Simulation summary

ordered In0.5Ga0.25Al0.25Sb0.625As0.375 in Pm, #6 by DFT-LDA → alloy formation enthalpy from the R3m parent compounds In2GaAlAs4 and In2GaAlSb4 26.10 meV atom⁻¹